| Formula | Symmetry | Method | Result |
|---|---|---|---|
| Y5Ag2Si2 | Cmce | DFT-r2SCAN | crystal density 5.39 g/cc; E_coh 4.50 eV/atom; DOS(EF) 0.726 per eV per atom |
| A15 Nb3Te | - | DFT (LDA) | crystal density 9.64 g/cc; energy above the convex hull of competing phases -2 meV atom⁻¹; DOS(EF) 0.52 per eV per atom |